| Formula | Space group | Case | Method | Remark | Result |
|---|---|---|---|---|---|
| BaIn2Si2 | P4mm | - | TPSS | doubtful | DOS within ~0.2 eV of E$_F$ 0.158 states/eV per atom |
| ZrTa7C8 | I4/mmm | -2.4% biaxial strain in the (001) plane | PBEsol | - | a 4.365 angstrom; c-axis lattice parameter 18.00 angstrom; density ρ 14.08 g/cm^3; mean nearest-neighbour distance 2.182 angstrom; shortest Ta nearest-neighbour distance 2.182 angstrom; longest Ta bond length in the first coordination shell 2.267 angstrom |